Calculated properties

H2CdO2 (P-3m1), -0.8% biaxial strain in the (0001) plane; PBE+D3(BJ); lattice parameter a 3.528 angstrom; c-axis lattice parameter 4.625 angstrom; volumetric mass density 4.878 g/cc; mean nearest-neighbour (NN) spacing 1.251 angstrom; lattice strain perpendicular to the (0001) planes 0.693 %; vs experimental value: unstrained H2CdO2 (P-3m1): a = 3.475, c = 4.67 Å, density 4.79 g/cm³ (given as specific gravity)